When Al₅CoSc (P4/mmm, #123) is calculated with r2SCAN, the density is 3.55 g/cm³, the energy above competing phases is -4 meV/atom, the cohesive energy is 4.29 eV/atom and the states at Fermi level is 0.30 per eV per atom.
When CoTh₂C (Cmcm, #63) is calculated with r2SCAN, the density is 11.24 g/cm³, the energy above competing phases is 9 meV/atom, the cohesive energy is 6.35 eV/atom and the states at Fermi level is 0.58 per eV per atom.
We ran r2SCAN+rVV10 on Cd₃Pd₂Ba (P6/mmm, #191) and found that its density is 8.35 g/cm³, its energy above competing phases is 43 meV/atom, its cohesive energy is 2.98 eV/atom and its states at Fermi level is 0.59 per eV per atom.
When Ti₃MnSr₄O₁₂ (Im-3m, #229) is calculated with r2SCAN+U, the density is 5.26 g/cm³ and the energy above competing phases is 3 meV/atom.
We ran r2SCAN on BiBO₃ (P2₁/c, #14) and found that its density is 6.77 g/cm³, its energy above competing phases is -1 meV/atom and its cohesive energy is 5.35 eV/atom.
We ran r2SCAN+D4 on BiTbSe₃ (R3m, #160) and found that its density is 6.94 g/cm³ and its energy above competing phases is 38 meV/atom.
We ran r2SCAN on RuBi₆O₁₂ (P-1, #2) and found that its density is 9.02 g/cm³, its energy above competing phases is 25 meV/atom, its cohesive energy is 4.06 eV/atom and its states at Fermi level is 0.17 per eV per atom.
When Yb (Fm-3m, #225) (NSP calculation) is calculated with r2SCAN, the density is 8.18 g/cm³, the cohesive energy is 2.02 eV/atom and the states at Fermi level is 0.754 per eV per atom. Experimentally, Yb (Fm-3m) has a cohesive energy of 1.5763 eV per atom (sublimation enthalpy to atoms at 298 K). Experimentally, Yb (fcc, Fm-3m) has a density of 7 g/cm³.